ferroelectric orthorhombic hafnium oxide, +1% [100] uniaxial strain
functional: PET-OMAD-S (machine-learned potential)
E_strain: 1.036 meV atom⁻¹
applied uniaxial stress (σ > 0 for tension): 3.076 GPa

Hf₂ScN (space group P6₃/mmc), -2.4% [11-20] uniaxial strain
functional: PET-OMAD-S (machine-learned potential)
E_strain: 6.160 meV atom⁻¹
applied uniaxial stress (σ > 0 for tension): -4.878 GPa

gallium(II) sulfide (GaS) (space group Pnnm), +1% [100] uniaxial strain
functional: r2SCAN
E_strain: 0.106 meV atom⁻¹
applied uniaxial stress (σ > 0 for tension): 0.155 GPa

delafossite silver indium oxide, -1.6% equibiaxial strain in (11-20)
functional: r2SCAN
E_strain: 6.774 meV atom⁻¹
average in-plane stress (tensile positive): -4.387 GPa

zinc sulfide (ZnS) (space group P6₃mc), +2% equibiaxial strain in (0001)
functional: SevenNet-0 (machine-learned potential)
E_strain: 6.938 meV atom⁻¹
average in-plane stress (tensile positive): 2.673 GPa

K2CaCl4 (space group C2/m), +2% biaxial strain in the (010) plane
functional: LDA
E_strain: 2.353 meV atom⁻¹
average in-plane stress (tensile positive): 0.810 GPa

Mg2Zn2S3Te (space group Amm2), -1.2% uniaxial strain along [010]
functional: r2SCAN+D3(BJ)
E_strain: 0.726 meV atom⁻¹
applied uniaxial stress (σ > 0 for tension): -0.846 GPa

Ca₂NI (space group P6₃/mmc), (10-10) biaxial strain, ε_∥ = +3%, ε_⊥ = 0
functional: CHGNet 0.3.0 (machine-learned potential)
E_strain: 12.91 meV atom⁻¹
average in-plane stress (tensile positive): 2.611 GPa

ordered Cd₀.₅Hg₀.₂₅Zn₀.₂₅Se₀.₇₅S₀.₂₅ (space group Pmm2), -1.2% equibiaxial strain in (001)
functional: SCAN+rVV10
E_strain: 1.498 meV atom⁻¹
average in-plane stress (tensile positive): -0.717 GPa

SrAuSb (space group P-6m2), +1.6% [11-20] uniaxial strain, lateral dimensions fixed
functional: MACE-MPA-0 (machine-learned potential)
E_strain: 2.231 meV atom⁻¹
applied uniaxial stress (σ > 0 for tension): 1.520 GPa

Sr₂OPo (space group P4/nmm), [001], [110] shear strain component = +4.5%
functional: r2SCAN
E_strain: 2.800 meV atom⁻¹
tangential stress: 0.708 GPa

Ag₅Cu₃ (space group P4/mmm), -1.5% [110] uniaxial strain
functional: EAM (force field)
E_strain: 0.470 meV atom⁻¹
applied uniaxial stress (σ > 0 for tension): -0.645 GPa

orthorhombic LaScO3 (space group Pnma), +1.6% biaxial strain in the (001) plane, other dimensions held
functional: r2SCAN
E_strain: 7.557 meV atom⁻¹
average in-plane stress (tensile positive): 5.481 GPa

Ce2N2Se (space group P-3m1), -2% biaxial strain in the (0001) plane
functional: r2SCAN+rVV10+SOC
E_strain: 11.29 meV atom⁻¹
average in-plane stress (tensile positive): -5.106 GPa

ZnAl2O4 spinel (space group Fd-3m), -2.25% uniaxial strain along [110]
functional: WC
E_strain: 4.170 meV atom⁻¹
applied uniaxial stress (σ > 0 for tension): -6.132 GPa

LuAgSSe (space group R-3m), +3% biaxial strain in the (11-20) plane
functional: PBEsol
E_strain: 7.361 meV atom⁻¹
average in-plane stress (tensile positive): 1.766 GPa

ordered AgGaS₁.₅Te₀.₅ (space group C2), -1.5% equibiaxial strain in (001)
functional: PBEsol
E_strain: 2.331 meV atom⁻¹
average in-plane stress (tensile positive): -1.084 GPa

CoNiCuSn2 (space group P3m1), -1% biaxial strain in the (11-20) plane
functional: CHGNet 0.3.0 (machine-learned potential)
E_strain: 1.122 meV atom⁻¹
average in-plane stress (tensile positive): -1.119 GPa

AlBN₂ (space group Pm), +3.6% equibiaxial strain in (100)
functional: r2SCAN+rVV10
E_strain: 20.22 meV atom⁻¹
average in-plane stress (tensile positive): 8.868 GPa

Pt₄AgTiCu₄ (space group Pmmm), -1.5% equibiaxial strain in (100)
functional: EAM (force field)
remark: doubtful: it relaxed to a cell whose proportions differ from the given one's by over 8%
E_strain: 4.596 meV atom⁻¹
average in-plane stress (tensile positive): -3.565 GPa

CN (space group Pnnm), +1% [010] uniaxial strain, lateral dimensions fixed
functional: PBEsol
E_strain: 1.002 meV atom⁻¹
applied uniaxial stress (σ > 0 for tension): 5.127 GPa

2H-tin disulfide, -0.8% equibiaxial strain in (10-10)
functional: CHGNet 0.3.0+D3(BJ) (machine-learned potential)
E_strain: 0.485 meV atom⁻¹
average in-plane stress (tensile positive): -0.405 GPa

B5N2P2As (space group I-4m2), -2% uniaxial strain along [001]
functional: r2SCAN
E_strain: 5.067 meV atom⁻¹
applied uniaxial stress (σ > 0 for tension): -8.143 GPa

ordered Cd₀.₂₅Zn₀.₇₅Se₀.₅Te₀.₅ (space group R3m), +0.75% [11-20] uniaxial strain
functional: WC
E_strain: 0.214 meV atom⁻¹
applied uniaxial stress (σ > 0 for tension): 0.351 GPa